Calculated properties

At the r2SCAN meta-GGA level, a (010)-oriented surface of Pd3CuGa2 (Ibam) (6.6 Å thick film) shows a density of states within about 0.2 eV of the Fermi energy of 0.314 states/eV per atom.

At the r2SCAN meta-GGA level, a (11-20)-oriented surface of ScZrP2 (R-3m) (5.5 Å thick film) shows a density of states within about 0.2 eV of the Fermi energy of 0.356 states/eV per atom.

According to DFT-LDA, a (010)-oriented surface of Pd6ZnIn5 (C2/m) (20.5 Å thick film) has a density of states within about 0.2 eV of the Fermi energy of 0.377 states/eV per atom.

According to PBEsol+SOC, Mn2Fe3Al4 (P-3m1) has a density of states within about 0.2 eV of the Fermi energy of 0.883 states/eV per atom, a maximum atom-resolved spin moment of 1.694 μ_B and a largest magnitude of the atomic orbital moment μ_L of 0.037 μ_B.

At the HSE06 hybrid DFT level, a (010)-oriented surface of V11Cr (Cmmm) (6.3 Å thick film) shows a density of states within about 0.2 eV of the Fermi energy of 1.006 states/eV per atom.

At the DFT (PBEsol) level, the (110) surface of Y4ZnAl (P4/mmm) (9.9 Å film) shows a density of states within about 0.2 eV of the Fermi energy of 1.315 states/eV per atom.

According to vdW-DF3-opt1, BaMg2PtAu (I4mm) has a density of states within about 0.2 eV of the Fermi energy of 0.420 states/eV per atom.

At the DFT (PBEsol) level, a (100) slab of TaGa2Al (approximately 11 Å in thickness, {110}-oriented in the parent tetragonal frame, tin in place of the outermost aluminum) shows a density of states within about 0.2 eV of the Fermi energy of 0.411 states/eV per atom.